Calculated properties

At the DFT (r2SCAN) level, Ba2Pt4AgSb3 (P-4m2) shows a worst-axis ρ0λ of 33.2 ×10⁻¹⁶ Ω m². According to DFT (r2SCAN), Pd2Pt3Zn (Fddd) has an ωp of 3.88 eV, a Fermi-surface rms average of vF of 2.71 ×10⁵ m/s, a resistivity–mean free path product (ρλ) of 10.4 ×10⁻¹⁶ Ω m², a lowest free-carrier plasma energy of 3.44 eV, an ωp,max of 4.36 eV and a resistivity–mean free path product along the best axis of 8.86 ×10⁻¹⁶ Ω m². At the r²SCAN+rVV10 level, NaBaScBr6 (P-31c) shows an effective mass of holes in the a–b plane of 12 m_e and a c-axis hole mass mh,c of 2.1 m_e. According to DFT (r2SCAN), the 151Eu Mössbauer spectrum of LiEu2 (I4/mmm) has an isomer shift (IS) at the Eu site relative to EuF3 of -6.7 mm/s, a Eu quadrupole coupling constant of 2.89 mm/s, an EFG tensor eigenvalue Vzz for Eu of 2.30 ×10²¹ V/m² and an EFG asymmetry parameter η at the Eu site of 0.00. At the r²SCAN+U level, NaSnMoF6 (P-31c) shows a V/N of 15.5 Å³/atom. At the r²SCAN+rVV10 level, YFe (R-3m) shows a real dielectric function ε1(633 nm) of 5.7 and an ε″(633 nm) of 18. At the DFT (r2SCAN) level, FeNi3 (Pmmn) shows a ⟨V_Bader⟩(Fe) of 10.1 Å³ and a ⟨V_Bader⟩(Ni) of 11.1 Å³. At the r²SCAN + SOC level, K2PCl5 (I4mm) shows a spin-splitting energy ΔE (VB) of 0.00 meV and a conduction-band spin splitting Δc of 0.00 meV. At the DFT (r2SCAN) level, Rh2Te (Pnma) shows an ε″ (interband, 0.5 eV) of 34, an ε″ (interband, 0.75 eV) of 33, an ε″ (interband, 1 eV) of 34, an ε″ (interband, 1.25 eV) of 33, an ε″ (interband, 1.5 eV) of 26 and an ε″ (interband, 2 eV) of 21. According to r²SCAN+U, Li4NiGeO6 (C2) has an average QTAIM charge of Li of 0.90 e, an average QTAIM charge of Ni of 1.52 e, an average QTAIM charge of Ge of 2.50 e and an average QTAIM charge of O of -1.27 e. At the r²SCAN+rVV10 level, ErBr3 (C2/m) shows an E_form of -2.13 eV/atom. Measurements on ErBr3 (R-3) find a formation enthalpy of -838.9 kJ/mol (298 K). At the r²SCAN+rVV10 level, TlGaI4 (P21/c) shows an EFG tensor eigenvalue Vzz for Tl of -3.14 ×10²¹ V/m², an EFG asymmetry parameter η at the Tl site of 0.74, an EFG tensor eigenvalue Vzz for Ga of -0.74 ×10²¹ V/m², an EFG asymmetry parameter η at the Ga site of 0.75, a Ga quadrupolar coupling constant CQ (absolute value) of 3.05 MHz and a highest zero-field quadrupole resonance frequency of the Ga nuclei of 1.66 MHz. At the DFT (r2SCAN) level, KPO3NH3 (P21/c) shows an EFG tensor eigenvalue Vzz for N of -0.35 ×10²¹ V/m², an EFG asymmetry parameter η at the N site of 0.55, a N quadrupolar coupling constant CQ (absolute value) of 0.172 MHz and a highest zero-field quadrupole resonance frequency of the N nuclei of 0.153 MHz. At the DFT (r2SCAN) level, Y2Fe17C2 (C2/m) shows a Fe–C nearest-neighbor distance of 1.88 Å, a nearest-neighbour Fe–Fe distance of 2.40 Å and an Y–C nearest-neighbor distance of 2.51 Å. At the r²SCAN+rVV10 level, CsRb(NH2)2 (Pm) shows a V/N of 15.9 Å³/atom. According to DFT (r2SCAN), VCo3In2 (P4/mmm) has a wavelength of the dip in R(λ) of 610 nm and a reflectivity at the dip of 52 %. At the DFT (r2SCAN) level, RaSrLuBiO6 (Pc) shows a Bi–O nearest-neighbor distance of 2.10 Å, a Lu–O nearest-neighbor distance of 2.18 Å, a Sr–O nearest-neighbor distance of 2.61 Å and a Ra–O nearest-neighbor distance of 2.77 Å. At the DFT (r2SCAN) level, Pt6Zn5Al (Immm) shows a partial DOS of Pt 5d states at EF per eV and Pt atom of 0.12, a partial DOS of Zn 3d states at EF per eV and Zn atom of 0.007 and a partial DOS of Al 3p states at EF per eV and Al atom of 0.23. According to DFT (r2SCAN), PtIn8O8 (Fm-3m) has an elastic shear modulus of 48.4 GPa, a Young's modulus of elasticity of 129 GPa, a ν of 0.34, a mass per unit volume of 7.64 g/cm3, a bulk modulus under hydrostatic loading of 132 GPa and a universal anisotropy index A^U of 1.1. According to DFT (r2SCAN), Sr2ScAu3Sn4 (P-4m2) has a Sc quadrupolar coupling constant CQ (absolute value) of 6.88 MHz and a highest zero-field quadrupole resonance frequency of the Sc nuclei of 1.48 MHz. At the DFT (r2SCAN) level, MnPt6Ge (P4/mmm) shows a Ge 4p PDOS per atom integrated over occupied states of 2.6 and a normalized first moment of the occupied Ge 4p projected density of states about EF of -5.28 eV. According to DFT (r2SCAN), LiThBiS (P4/nmm) has an energy offset between the first and second valence bands of 0.00 eV. According to DFT (r2SCAN), ScMgPdCu (F-43m) has a K0 of 99 GPa. According to DFT (r2SCAN), VPd9Bi2 (P4/mmm) has a V/N of 16.4 Å³/atom.